Computed values

When Pd2In (Pnma) is calculated with optPBE-vdW, the calculated electronic band gap is 0.00 eV.
When monoclinic Co₂Cu₃NiSn₂ (Pm, monoclinic) (uniaxially strained by -1% along [001]) is calculated with SOGGA11, the magnetization M is 0.18 Bohr magnetons per atom.
We ran PBEsol on cubic AuCNi₃ (Pm3̄m, cubic) (in the Ni₃AuO lattice) and found that its bulk modulus B is 214 GPa.
We ran r²SCAN on Mg3Pt3Cu2 (Immm) and found that its atomic volume is 14.6 Å³ per atom.
When In4PAsSb2 (Ama2) is calculated with PET-OMAD-S (machine-learned potential), the E_f is -0.11 eV atom⁻¹.
We ran LDA on Ba2Pt4GeSb3 (P-4m2) (remark: doubtful: it includes the strain energy of another functional's geometry) and found that its E_f is -0.77 eV atom⁻¹.
When tetragonal CrS₄Zn₂ (I4̄2m, tetragonal) is calculated with LDA, the magnetization M is 0.29 Bohr magnetons per atom.
When tetragonal Ge₂Pt₂Y (P4/nmm, tetragonal) is calculated with r²SCAN+rVV10, the atomic volume is 18.2 Å³ per atom.